Within PBE, monoclinic CrMn$_{2}$As$_{3}$ (space group Pm) is found to have a lattice constant a of 5.565 angstrom, a b lattice parameter of 3.446 angstrom, a unit cell dimension c of 18.27 angstrom and a conventional-cell β of 90.10 degrees.